Computed values

tetragonal Ni4PtRu2Mn (P4/mmm), same cell size and shape as MnCo2PtNi4
functional: SevenNet-0 (machine-learned potential)
bulk modulus: 321 GPa